When the reaction Hf(MeCp)2Me(OMe) → Hf(MeCp)2(OMe)* + Me* (Hf(MeCp)2Me(OMe) = methoxo(methyl)bis(methylcyclopentadienyl)hafnium) at a full inhibitor layer of butanethiol (bound by BuSH → C4H9S* + ½ H2; 5.7 per nm²), less one molecule per cell, on pristine Ru(0001) (surface cell area 1.57 nm²) is calculated with r2SCAN+rVV10 (remark: not checked against measurements; from a constrained structure, not a true saddle), the transition-state energy (relative to the separated reactants) is 1.67 eV, the activation barrier (from the adsorbed state) is 2.44 eV and the shift of the transition-state energy by the inhibitor (inhibited less uninhibited surface, each at its best site) is 3.38 eV.
When the reaction O-H* + Ru(EtCp)2 → O-Ru(EtCp)* + EtCpH (Ru(EtCp)2 = bis(ethylcyclopentadienyl)ruthenium) at a full inhibitor layer of 1,3-dimethylimidazol-2-ylidene (bound by IMe + H* → C5H9N2*; 0.7 per nm²) on a-SiO2 with an OH site density of 4.1 sites/nm² (surface cell area 1.45 nm²) is calculated with r2SCAN+rVV10 (remark: not checked against measurements; one patch of a glass that a learned potential made; the slab has a lower form), the transition-state energy (relative to the separated reactants) is 1.05 eV, the activation barrier (from the adsorbed state) is 2.06 eV, the reaction energy (from the separated reactants to the adsorbed products) is 0.09 eV and the reaction energy (from the separated reactants to the separated products) is 1.98 eV.
We ran optB88-vdW//r2SCAN+rVV10 on the reaction O-H* + MoO2Cl2 → O-MoO2Cl* + HCl at a full inhibitor layer of dichlorodimethylsilane (bound by SiMe2Cl2 + H* → SiC2H6Cl* + HCl; 3.6 per nm²) on a-Al2O3 with an OH site density of 7.2 sites/nm² (surface cell area 1.11 nm²) (remark: not checked against measurements; one patch of a glass that a learned potential made; the slab has a lower form) and found that its transition-state energy (relative to the separated reactants) is 2.03 eV, its activation barrier (from the adsorbed state) is 2.56 eV, its reaction energy (from the separated reactants to the adsorbed products) is 1.76 eV and its reaction energy (from the separated reactants to the separated products) is 1.00 eV.
We ran ωB97M-V//r2SCAN+rVV10 on the reaction [C6H4N3]* + Mo(CO)6 → [C6H4N3]Mo(CO)5* + CO at a full inhibitor layer of benzotriazole (bound by benzotriazole + NH2* → C6H4N3* + NH3; 3.4 per nm²) on a-Si3N4 surface bearing 4.3 NH2 groups and 4.3 NH groups per nm² (surface cell area 1.16 nm²) (remark: not checked against measurements; its edge-sharing tetrahedra may be unusually reactive; one patch of a glass that a learned potential made; other bonds change too; the slab has a lower form) and found that its transition-state energy (relative to the separated reactants) is 0.93 eV, its activation barrier (from the adsorbed state) is 1.63 eV, its reaction energy (from the separated reactants to the adsorbed products) is 0.41 eV and its reaction energy (from the separated reactants to the separated products) is 0.43 eV.
When the reaction HfCp(OMe)3 → C8H13HfO3* + H* (by C-H scission; HfCp(OMe)3 = (cyclopentadienyl)trimethoxohafnium) at a full inhibitor layer of aniline (bound by aniline → C6H6N* + ½ H2; 2.0 per nm²) on pristine W(110) (surface cell area 1.48 nm²) is calculated with optB88-vdW//r2SCAN+rVV10 (remark: not checked against measurements), the transition-state energy (relative to the separated reactants) is -0.42 eV, the activation barrier (from the adsorbed state) is 0.76 eV, the shift of the transition-state energy by the inhibitor (inhibited less uninhibited surface, each at its best site) is 2.01 eV and the reaction energy (from the separated reactants to the adsorbed products) is -1.23 eV.